First-principles data

crystal & system & theory & remark & result \\
\hline
a-InGaZnO (In:Ga:Zn = 5:1:6) & 13 non-hydroxyl O atoms (those within 4 Å of the defect) at interstitial H (charge -1; as a hydroxyl; nearest metals Zn at 2.4 Å, Zn at 2.5 Å, In at 2.7 Å, Zn at 2.9 Å and Zn at 3.3 Å) & DFT-r2SCAN & not checked against measurements; a learned potential made the glass; it may ionize in a larger cell; metals trap two of the electrons, and in HSE06 such forms are almost never as stable as charge +1; without the cell's charged background, about 0.2 eV higher per unit of positive charge & mean initial-state O 1s binding-energy shift (relative to the same atoms without the defect) -0.07 eV \\
a-InGaZnO$_4$ cooled at a rate of 270 × 10¹² K/s & 13 O atoms (those within 4 Å of the defect) at an O vacancy (charge +2; the missing O was bonded to 1 Ga and 2 Zn; nearest metals Ga at 2.0 Å, Ga at 3.0 Å, Zn at 3.0 Å, Zn at 3.0 Å and Ga at 3.1 Å) & DFT-r2SCAN & not checked against measurements; a learned potential made the glass; includes a lasting rearrangement of the glass; without the cell's charged background, about 0.2 eV higher per unit of positive charge & mean initial-state O 1s binding-energy shift (relative to the same atoms without the defect) 0.20 eV \\
amorphous Ga2O3 & 12 O atoms (those within 4 Å of the defect) at an O vacancy (charge 0; the missing O was bonded to 3 Ga; nearest metals Ga at 1.3 Å, Ga at 1.7 Å, Ga at 3.0 Å, Ga at 3.2 Å and Ga at 3.3 Å) & DFT-r2SCAN & not checked against measurements; a learned potential made the glass; includes a lasting rearrangement of the glass & mean initial-state O 1s binding-energy shift (relative to the same atoms without the defect) 0.14 eV \\
a-InGaZnO (In:Ga:Zn = 5:1:3) & 12 non-hydroxyl O atoms (those within 4 Å of the defect) at interstitial H (charge +1; as a hydroxyl; nearest metals Zn at 2.3 Å, In at 2.6 Å, In at 2.7 Å, In at 2.7 Å and Zn at 3.0 Å) & DFT-r2SCAN & not checked against measurements; a learned potential made the glass; without the cell's charged background, about 0.2 eV higher per unit of positive charge & mean initial-state O 1s binding-energy shift (relative to the same atoms without the defect) 0.16 eV \\
a-InGaZnO (In:Ga:Zn = 1:1:2) & 9 non-hydroxyl O atoms (those within 4 Å of the defect) at interstitial H (charge -1; as a hydroxyl; nearest metals Ga at 2.4 Å, In at 2.7 Å, In at 2.8 Å, Zn at 3.0 Å and In at 3.0 Å) & DFT-r2SCAN & not checked against measurements; a learned potential made the glass; it may ionize in a larger cell; metals trap two of the electrons, and in HSE06 such forms are almost never as stable as charge +1; includes a lasting rearrangement of the glass; without the cell's charged background, about 0.2 eV higher per unit of positive charge & mean initial-state O 1s binding-energy shift (relative to the same atoms without the defect) -0.01 eV \\
amorphous In-Zn oxide (In:Zn = 1:5) & 12 O atoms (those within 4 Å of the defect) at an O vacancy (charge 0; the missing O was bonded to 3 In and 2 Zn; nearest metals In at 1.5 Å, Zn at 2.2 Å, Zn at 2.3 Å, In at 2.6 Å and In at 2.6 Å) & DFT-r2SCAN & not checked against measurements; a learned potential made the glass & mean initial-state O 1s binding-energy shift (relative to the same atoms without the defect) 0.23 eV \\
amorphous indium-zinc oxide (1:3 In:Zn) & 11 O atoms (those within 4 Å of the defect) at interstitial H (charge -1; as H on metal; nearest metals Zn at 1.7 Å, Zn at 1.7 Å, Zn at 2.9 Å, In at 2.9 Å and Zn at 3.1 Å) & DFT-r2SCAN & not checked against measurements; a learned potential made the glass; usually not the lowest form at this charge; without the cell's charged background, about 0.2 eV higher per unit of positive charge & mean initial-state O 1s binding-energy shift (relative to the same atoms without the defect) -0.13 eV \\
amorphous gallium-zinc oxide (5:1 Ga:Zn) & 12 non-hydroxyl O atoms (those within 4 Å of the defect) at interstitial H (charge -1; as a hydroxyl; nearest metals Ga at 2.4 Å, Ga at 2.4 Å, Zn at 2.9 Å, Ga at 2.9 Å and Ga at 3.3 Å) & DFT-r2SCAN & not checked against measurements; a learned potential made the glass; metals trap two of the electrons, and in HSE06 such forms are almost never as stable as charge +1; without the cell's charged background, about 0.2 eV higher per unit of positive charge & mean initial-state O 1s binding-energy shift (relative to the same atoms without the defect) -0.03 eV \\
TiN(001)/ZrO$_2$(010)/TiN(001) heterostructure with ZrO$_2$ in the monoclinic phase & model's 11 O atoms bonded to three Zr and one Ti in the monoclinic ZrO2(010) in a stack & PBEsol on r²SCAN geometries & atoms' shifts narrowly missed their lab check; one small model of the interface; the stack has a lower, rebuilt form; the stack's own moments are left out; the shift's zero is unsure by a few tenths of an eV & mean initial-state O 1s binding-energy shift (relative to the mean line 3 to 5.5 Å from the metal in the monoclinic ZrO2(010)) 0.35 eV; lowest initial-state O 1s binding-energy shift (relative to the mean line 3 to 5.5 Å from the metal in the monoclinic ZrO2(010)) 0.15 eV; highest initial-state O 1s binding-energy shift (relative to the mean line 3 to 5.5 Å from the metal in the monoclinic ZrO2(010)) 0.57 eV \\
a-InGaZnO (In:Ga:Zn = 1:3:2) & 12 non-hydroxyl O atoms (those within 4 Å of the defect) at interstitial H (charge +1; as a hydroxyl; nearest metals Ga at 2.5 Å, Zn at 2.7 Å, In at 2.8 Å, Ga at 3.4 Å and Ga at 3.4 Å) & DFT-r2SCAN & not checked against measurements; a learned potential made the glass; without the cell's charged background, about 0.2 eV higher per unit of positive charge & mean initial-state O 1s binding-energy shift (relative to the same atoms without the defect) 0.03 eV \\
amorphous indium-zinc oxide (1:2 In:Zn) & 24 O atoms (those within 4 Å of the defect) at an O vacancy holding two H (charge 0; as two H on metals; the missing O was bonded to 4 In; nearest metals In at 2.3 Å, In at 2.6 Å, In at 2.6 Å, In at 2.8 Å and Zn at 3.0 Å) & DFT-r2SCAN & not checked against measurements; a learned potential made the glass & mean initial-state O 1s binding-energy shift (relative to the same atoms without the defect) -0.08 eV \\
a-InGaZnO (In:Ga:Zn = 1:2:1) & 14 O atoms (those within 4 Å of the defect) at an O vacancy (charge +2; the missing O was bonded to 1 In and 2 Ga; nearest metals In at 1.8 Å, Ga at 1.9 Å, Ga at 2.2 Å, Ga at 3.5 Å and Zn at 3.7 Å) & DFT-r2SCAN & not checked against measurements; a learned potential made the glass; includes a lasting rearrangement of the glass; without the cell's charged background, about 0.2 eV higher per unit of positive charge & mean initial-state O 1s binding-energy shift (relative to the same atoms without the defect) -0.02 eV \\